Calculations on the reaction Si(nPr)(OMe)3 → Si(nPr)(OMe)2* + OMe* (Si(nPr)(OMe)3 = trimethoxy(propyl)silane) on OH-covered wurtzite CoO(0001) (5.7 bridging OH/nm²) as a model for the native oxide on Co (slab cell with a surface area of 1.40 nm²) with r²SCAN+rVV10 yield a q_B(reacting Co, TS) from Bader charge analysis of 1.33 e and a q_B(reacting Si, TS) from Bader charge analysis of 3.22 e.